First-principles data

| formula | case | theory | remark | mean energy of the lowest majority-spin Ti d level in the conduction band (above the valence band edge) [eV] | bottom of the lowest majority-spin Ti d level in the conduction band (above the valence band edge) [eV] | top of the lowest majority-spin Ti d level in the conduction band (above the valence band edge) [eV] | filling of the lowest majority-spin Ti d level in the conduction band [%] | share on Ti of the lowest majority-spin Ti d level in the conduction band [%] |
|---|---|---|---|---|---|---|---|---|
| InGaZnO4 in the R3m structure with 11.1% Ti occupancy of the In positions (dopant density 1.4×10²¹ cm⁻³) | periodically doped crystal, Ga and Zn segregated by layer, neutral dopants, cell held at the pristine r2SCAN size and shape, no spin-orbit interaction | DFT-r2SCAN | not checked against measurements; its carriers are neither clearly free nor bound | 2.61 | 2.46 | 2.74 | 68 | 76 |